Q: What does DFT-r2SCAN give for W9Re (P-1)?
A: The magnetic moment per atom is 0.00 Bohr magnetons per atom.

Q: What does r2SCAN+rVV10 give for Ba2CdSiF2 (P63/mmc)?
A: The magnetic moment per atom is 0.00 Bohr magnetons per atom.